formula, symmetry, case, theory, remark, result
KYPt2P2, Pmm2, -, PET-MAD-S 1.6 (machine-learned potential), without LO-TO splitting, ω_max(Γ) 358 cm-1
Li3AuF4, "I4/mmm, tetragonal", -, PET-MAD-S 1.6 (machine-learned potential), -, lowest optical phonon frequency at Γ (imaginary shown as negative) -169.4 cm-1
CoPt2Al2, "Imm2, orthorhombic", -, MACE-MPA-0 (machine-learned potential), -, atomic volume 14 Å³ per atom
CaAg2GeO4, "I-42m, tetragonal", -, MACE-MPA-0 (machine-learned potential), -, elastic stiffness constant C44 7.38 GPa; ν_H 0.422; polycrystalline P-wave velocity 4.092 km s⁻¹; v_t (polycrystal) 1.500 km s⁻¹; Debye temperature Θ_D from the average sound velocity 200.8 K
LiFeBiNbO6, "Pm, monoclinic", -, PBEsol, -, ΔH_f -1.9 eV atom⁻¹
Ag2MnCrF7, "Imma, orthorhombic", -, PBE+U, -, a-axis lattice constant 7.600 Å; unit-cell parameter b 10.77 Å; lattice constant c 7.851 Å
VFe2Co, "P4/mmm, tetragonal", -, r2SCAN, doubtful, magnetization M 1.3 Bohr magnetons per atom
Hf5NbCN5, P3m1, at 4 GPa, PBE, -, ΔV/V_0 -1.450 %